DFT results

Formula & Method & Remark & BDE at 0 K [eV] \\
\hline
the gas-phase dissociation WOBr2 → WOBr + Br & B2GP-PLYP-D3(BJ)//ωB97X-D3(BJ) & not checked against measurements; a ground state's spin is unsure & 4.16 \\